Simulation summary

r²SCAN with half a core hole predicts that an O atom (neighbours Zn at 1.87 Å (which has 4 O), Ga at 1.90 Å (5 O), In at 2.12 Å (6 O)) in non-crystalline InGaZnO₄ formed by cooling at 3 kelvin per picosecond (sample 3, generated by quenching, no defect introduced, smeared by 1 eV, energy axis anchored to the peak position measured for ZnO) (remark: such values missed their lab check; a learned potential made the glass) has an O K-edge XANES onset energy at σ = 0.25 Mb of 531.84 eV, an E_centroid (O K-edge XAS, 528–548 eV) of 538.96 eV, a X-ray absorption peak energy Ep (O K edge, 1st of 4 peaks) of 534.1 eV, an O K-edge absorption peak energy (2nd of 4 peaks) of 537.1 eV, an O K-edge photoabsorption peak location (no. 3 of 4) of 542.0 eV and an O K-edge XAS peak position (4th of 4 peaks) of 546.5 eV.